Computed values

compound; symmetry; case; method; remark; ΔEf [eV]
BaPt2P2; I4/mmm; neutral P-on-Pt antisite, 25-atom cell, from the pure elements; r2SCAN+SOC; -; 0.4
RbCl2; I4/mmm, tetragonal; neutral native Rb interstitial, rubidium-rich, 30 atoms/cell; HSE06; doubtful: it includes the strain energy of another functional's geometry; -0.8
TiTa3Nb2C3; P3m1, trigonal; neutral C monovacancy (site 1 of 3), 36-site supercell, all Δμ = 0 relative to the elemental phases; r2SCAN+rVV10; doubtful: it includes the strain energy of another functional's geometry; 3.2
VNi5In; P4/mmm, tetragonal; neutral In on the vanadium site, 28-site supercell, all Δμ = 0 relative to the elemental phases; PBEsol; -; 1.2
ordered InP0.8As0.2; C2/m, monoclinic; neutral interstitial O atom, 30-site supercell, all Δμ = 0 relative to the elemental phases; HSE06; doubtful: it includes the strain energy of another functional's geometry; -2.3
Na2PdO3; C2/m, monoclinic; neutral interstitial Li atom, 36-site supercell, all Δμ = 0 relative to the elemental phases; PET-OMat-S (machine-learned potential); -; -0.4
CaMg6Zn6; P6/mmm, hexagonal; neutral Ca on the Zn site, 39-site supercell, all Δμ = 0 relative to the elemental phases; PBEsol; -; 1.3
TaCu2Al; P4/mmm, tetragonal; neutral Al on the Cu site, 32-site supercell, all Δμ = 0 relative to the elemental phases; SOGGA11; doubtful: it includes the strain energy of another functional's geometry; 0.2
Mg6RhPt; C2/m, monoclinic; neutral Pt on the Mg site (4-fold site), 32-site supercell, all Δμ = 0 relative to the elemental phases; PBEsol; -; -0.4
In5GaAs3Sb3; P3m1, trigonal; neutral In monovacancy (site 5 of 5), 36-site supercell, all Δμ = 0 relative to the elemental phases; r2SCAN+rVV10; doubtful: it includes the strain energy of another functional's geometry; 2.7
SrNiCu2; R3m, rhombohedral; neutral interstitial C atom, 32-site supercell, all Δμ = 0 relative to the elemental phases; PET-MAD-S 1.6 (machine-learned potential); -; 1.5
scandium monoselenide; P63/mmc, hexagonal; neutral Se monovacancy (site 1 of 2), scandium-rich, 32 atoms/cell; PBEsol; -; 0.6